[rev-vdW-DF2] ZnI2 (I41/acd) (remark: not checked against measurements): formation energy (from solid Zn and I₂ gas) = -0.85 eV per atom
[HSE06 on r2SCAN geometries] ZnSe (F-43m), S substituting for Se at the (111) coherent twin boundary, rotational twin, charge state 0 (remark: not checked against measurements): segregation energy (on the site nearest the fault plane, negative if bound) = 0.000 eV, segregation energy (on the lowest site near the fault, negative if bound) = 0.000 eV
[transition-state theory on HSE06-D3(BJ)//r2SCAN+rVV10] amorphous Si3N4 with 4.3 NH2 and 4.3 NH per nm², reaction Ru(PhEt)(Et-chd) → Ru(PhEt)* + Et-chd (Ru(PhEt)(Et-chd) = (1-ethyl-1,4-cyclohexadiene)(ethylbenzene)ruthenium) at a full inhibitor layer of acetic acid (bound by AcOH + NH2* → C2H3O2* + NH3; 4.3 per nm²), 1.16 nm² cell, gas at 10 Pa (remark: not checked against measurements; a spectator ligand has slipped on or left its metal; crowded by its periodic images; from a constrained structure, not a true saddle; its edge-sharing tetrahedra may be unusually reactive; one patch of a glass that a learned potential made; the products lie above the transition state; the separated products may be too high; the slab has a lower form; with estimated vibrations): log10 of the net rate per site in s⁻¹, ignoring competing reactions (150 °C) = -21.2, log10 of the net rate per site in s⁻¹, ignoring competing reactions (250 °C) = -17.0, log10 of the net rate per site in s⁻¹, ignoring competing reactions (350 °C) = -14.2
[r2SCAN+rVV10] initially bare α-Al2O3(0001), after adsorbing 0.7 HBr per nm², 1.37 nm² cell: mean Bader charge before the modification (surface Al bonded to 1 Br of the added atoms) = 2.55 e, mean Bader charge after the modification (surface Al bonded to 1 Br of the added atoms) = 2.54 e, mean length of the intact back bonds to O before the modification (surface Al bonded to 1 Br of the added atoms) = 1.687 Å, mean length of the intact back bonds to O after the modification (surface Al bonded to 1 Br of the added atoms) = 1.772 Å
[LDA on r2SCAN+rVV10 geometries] free-standing (111) slab of polar orthorhombic (Pca21) HfO2 with 2 cation layers, bulk P along [001], H2O surface density of 4 per 45 Å² on each of the two faces (remark: not checked against measurements): energy of the crystal that it was cut from relative to the bulk monoclinic (P21/c) phase = 48.6 meV per cation
[ωB97M-V//ωB97X-D3(BJ)] the gas-phase dissociation InH2(NiPr2)⁻ → InH2⁻ + NiPr2 (remark: not checked against measurements): dissociation energy at 0 K = 1.76 eV
[r2SCAN + SOC + Boltzmann transport with a constant mean free path] Sr5Sn3 (I4/mcm), r2SCAN-optimized geometry (remark: the same calculation in r2SCAN missed its lab check; the structure isn't fully relaxed; its Fermi surface is small, so slight doping could change this greatly): apparent carrier density from the size of the mean Hall coefficient at 295 K = 0.0755 ×10²² cm⁻³, Hall mobility at 295 K per nm of mean free path = 2.85 cm²/(V s)
[rev-vdW-DF2] C2 adsorbed on Co/Si-terminated CoSi(100) precovered with 15.4 Si per nm², 1.17 nm² cell (remark: the surface itself rearranges): net Bader charge on the adsorbate = -3.15 e, work function change on adsorption = 0.02 eV, highest harmonic wavenumber of the adsorbate = 1073 cm-1
[DFT (LDA)] 3-layer MoS2 with mixed 3R/2H stacking (AbA BcB CbC), registry given bottom first, anions in caps (remark: not checked against measurements): lattice constant (fixed at the lone layer's) = 3.120 Å, electrostatic potential step (vacuum above minus below) = -83.8 mV, out-of-plane 2D polarization (positive upward) = -0.742 pC/m
[r2SCAN+rVV10] Pca2₁ HfO2 with Al on 6.25% and V on 6.25% of the cation sites, stress-free, one Hf28Al2V2O64 SQS, monodomain, 1 = long axis, 3 = polarization direction with fluorite as the nonpolar reference: clamped-ion piezoelectric constant e33 = 0.50 C/m², internal-strain part of the piezoelectric constant e33 = -2.30 C/m², clamped-ion elastic constant C33 = 462 GPa
[DFT-HSE06] wurtzite Al0.67Sc0.33N with Ti on 6.25% of the cation sites and compensating vacancies on 2.08% of the cation sites, stress-free, one quasi-random Al28Sc16Ti3N48 cell, single domain (remark: not checked against measurements): piezoelectric constant e33 = 3.04 C/m², piezoelectric constant e31 = -0.74 C/m², piezoelectric constant e15 = -0.13 C/m², piezoelectric constant e31,f of a clamped film = -3.21 C/m²
[r2SCAN+rVV10] Ru_2 cluster on NH2/H-terminated Si(100)-(2×1) (one NH2 and one H per dimer, all NH2 on the same side of the dimer row), most stable structure found, including reactions with the surface (remark: an atom lies within the surface; it reacts with the surface, and a lower structure may well be missing): shortest Ru-Ru distance within the cluster = 3.01 Å, shortest distance to a surface Si atom = 2.18 Å, net Hirshfeld spin moment on the cluster = 0.0 μB, adhesion energy against the free cluster frozen in this shape (positive if bound) = 8.83 eV
[rev-vdW-DF2] atomic O on the Ni-terminated δ-Ni2Si(100) surface, axes b < a < c, the most weakly bound atom of an adsorbed layer of 5.7 O atoms/nm² (3 per cell), with the others left on the surface, most stable site (remark: metastable, as a structure with a displaced host atom lies lower): height of O above the clean surface's top atoms = 0.66 Å, distance from O to the nearest Si = 1.62 Å, distance from O to the nearest Ni = 1.87 Å, distance from O to the nearest other O of the layer = 3.63 Å, Bader charge of O = -1.26 e
[rev-vdW-DF2] single F-for-Ti substitution 1.0 Å under the terminating Si plane of C54 TiSi2(111), a < b < c setting, F relaxes off-site (remark: the clean surface is partly reconstructed): height of F above the clean surface's top atoms = 0.86 Å, displacement of F from the lattice site = 2.30 Å, distance from F to the nearest Si = 1.66 Å, Bader charge of F = -0.88 e, largest displacement of a host atom = 0.30 Å
[r2SCAN + SOC] L12 TiRh3 (remark: not checked against measurements): squared Drude plasma energy = 37.3 eV²
[r2SCAN on r2SCAN+rVV10 geometries] Wulff-shaped particle of brookite (Pbca) TiO2, with water at a chemical potential of -1.5 eV from a free molecule's energy at 0 K, from bulk and surface energies alone (remark: the same calculation in r2SCAN+rVV10 missed its lab check; probably wrong, as the bulk phases come out in the wrong order): equivalent sphere diameter above which it is more stable than the rutile (P42/mnm) phase (at that phase's density) = 5.2 nm
[HSE06 on r2SCAN geometries] amorphous In-Ga-Zn-O (In:Ga:Zn = 1:4:1), Ga atom (bonded to 5 O; 3.03 Å from the defect) at an O vacancy holding one H (charge -1; as H on metal; the missing O was bonded to 1 In and 2 Ga; nearest metals Ga at 1.4 Å, In at 1.9 Å, Ga at 2.1 Å, In at 3.4 Å and Ga at 3.5 Å) (remark: such values missed their lab check; a learned potential made the glass; metals trap two of the electrons, and in HSE06 such forms are almost never as stable as charge +1): quadrupole coupling C_Q of ⁷¹Ga = -8.2 MHz
[ωB97M-V//ωB97X-D3(BJ)] gas-phase dissociative electron attachment e⁻ + SbCl2(NMe2) → SbCl(NMe2) + Cl⁻ (remark: not checked against measurements): thermochemical threshold energy at 0 K = -0.09 eV
[RPBE//rev-vdW-DF2] MgCu2-type ZrZn2 (remark: not checked against measurements): formation energy = -0.29 eV per atom [observed: formation enthalpy = -148 kJ/mol (298 K)]
[rev-vdW-DF2] surface reaction CH2CHC_ads → CHCHC_ads + H_ads on single-crystal Mo(110): C-H distance in the transition state (breaking bond) = 1.54 Å, magnitude of the transition state's imaginary frequency (rigid slab) = 1066 cm-1, net Bader charge on the adsorbate in the transition state = -1.46 e, zero-point correction to the forward barrier = -0.15 eV
[DFT-r2SCAN] α-quartz SiO2, hydrogen–germanium defect pair (H_i–Ge_Si), charge +1, C1 symmetry, local vibrational mode: the 2nd highest of 2, a bend or wag of H across its bond to O (remark: less sure, as it changed much in a smaller cell; may lie within the host's longitudinal optical band): isotope shift of the harmonic wavenumber (¹⁸O in place of ¹⁶O at an O 0.99 Å from the defect's H) = -5.8 cm-1
[ωB97X-D3(BJ)] gas-phase reaction between VOCl3 and SiH4 yielding the addition product VH(SiH3O)Cl3: Si-H distance (broken bond, in the product) = 4.01 Å, Si-H Mayer bond order (broken bond, in the product) = 0.00, V-H distance (new bond in the product) = 1.54 Å, V-H Mayer bond order (new bond in the product) = 0.87, Si-O distance (new bond in the product) = 1.68 Å, Si-O Mayer bond order (new bond in the product) = 0.91
[HSE06 on r2SCAN geometries] indium gallium oxide (amorphous, 1 In per 2 Ga), Ga atom (bonded to 4 O; to 5 O without the defect; 2.73 Å from the defect) at interstitial H (charge +1; as a hydroxyl; nearest metals Ga at 2.5 Å, Ga at 2.5 Å, Ga at 2.7 Å, Ga at 3.3 Å and Ga at 3.5 Å) (remark: such values missed their lab check; a learned potential made the glass): quadrupole coupling C_Q of ⁷¹Ga = -21.9 MHz
[DFT-r2SCAN] Pca2₁ HfO2 with 6.25% Sr on cation sites, compensated by vacancies on 3.12% of O sites, coherently strained (001) film, 0% biaxial, disorder represented by one Hf30Sr2O62 quasirandom cell, single ferroelectric domain, 1-axis long, 3-axis parallel to the fluorite-referenced polarization (remark: not checked against measurements): piezoelectric constant d33,f of a clamped film (along its normal) = -3.47 pm/V
[DFT-r2SCAN] O vacancy near the interface of a-Al2O3 on In2O3(001) in the bixbyite (Ia-3) structure, 0.0 Å into the bixbyite In2O3 from interface 1, at a site bonded to 1 Al + 2 In (remark: one site in one model; a metastable level in HSE06; not converged with the cell's size; the same calculation in HSE06 missed its lab check): transition level above valence band of bixbyite In2O3 (+1/0) = 1.20 eV
[DFT-HSE06] bixbyite In2O3 (Ia-3), Sn on In's site next to a vacancy of In, charge -1, spin 1/2, on the In site with 6 O at a mean 2.18 Å and the In site with 6 O at a mean 2.19 Å, about C1 symmetry, nucleus: O with 3 In at 2.20 to 2.28 Å, with the most spin (remark: this charge is never the stable one): isotropic ¹⁷O hyperfine coupling a = -49.9 MHz, axial ¹⁷O hyperfine coupling b (A∥ = a + 2b) = -126 MHz, quadrupole coupling eQVzz/h of ¹⁷O = -14.1 MHz, field-gradient asymmetry η = 0.11, net spin on the atom (in its Voronoi cell) = 0.863 electrons, net s spin on the atom (in its PAW sphere) = 0.013 electrons
[B2GP-PLYP-D3(BJ)//ωB97X-D3(BJ)] gas-phase ion-pair dissociation e⁻ + TiCl3(OH) → TiCl2(OH)⁺ + Cl⁻ + e⁻ (remark: not checked against measurements): thermochemical threshold energy at 0 K = 8.87 eV
[harmonic transition-state theory on r2SCAN+rVV10//rev-vdW-DF2] breakdown of Ru(CH2CHCHCH2)(CO) already adsorbed on ruthenium (0001) into Ru(CO)* and CH2CHCHCH2* (remark: the same calculation in rev-vdW-DF2 missed its lab check on barriers): log10 of the forward rate constant in s⁻¹ (200 °C) = 6.9, log10 of the forward rate constant in s⁻¹ (300 °C) = 7.9, log10 of the forward rate constant in s⁻¹ (400 °C) = 8.7, log10 of the backward rate constant in s⁻¹ (300 °C, per site at unit coverages) = 9.0
[DFT-r2SCAN] substitutional N on the O site in amorphous Ga-Zn-O (Ga:Zn = 2:1), site: O, original coordination: 2 Ga (1.85, 1.92 Å) + 2 Zn (2.20, 2.24 Å), Fermi level: CBM, reference states: ½N2 and ½O2 (remark: a learned potential made the glass; not checked against measurements, and a related check on crystals missed; one site in one model; may include the glass's own relaxation): formation energy (charge +1) = 6.18 eV, formation energy (charge -1) = 3.72 eV
[PBEsol on HSE06 geometries] wurtzite ZnO (P63mc), N on O's site next to a vacancy of O, charge 0, spin 1/2, about Cs symmetry, nucleus: Zn with 1 N at 1.87 Å and 2 O at 1.96 Å, 3.39 Å from the atom with the most spin (remark: this charge is never the stable one): quadrupole coupling eQVzz/h of ⁶⁷Zn = 53.5 MHz, net spin on the atom (in its Voronoi cell) = 0.064 electrons
[LC-ωPBE-D3(BJ)/SMD//B3LYP-D4] the aqueous cleavage of the Si-N bond of Si(OH)3-NHSi(OH)3 (a cluster model of silicon nitride) by HF with H3O⁺, 3 further explicit waters, etchant at 1 mol/L, its parts already together, associative path (remark: this method missed its lab check; the change with temperature is unreliable; ωB97M-V's Si-N barriers are far below those from measured etch rates): log10 of the Eyring rate per bond in s⁻¹ (80 °C, 1 mol/L of preassociated etchant) = 7.6
[DFT-HSE06] Al2O3 film on the In-terminated InP(001) substrate, Al atom (bonded to 5 O at 1.80 to 1.91 Å; 5.5 Å into the amorphous Al2O3 from the interface) in a stack (remark: one small model of the interface): intrinsic-atomic-orbital (IAO) charge of Al (ground state) = 1.31 e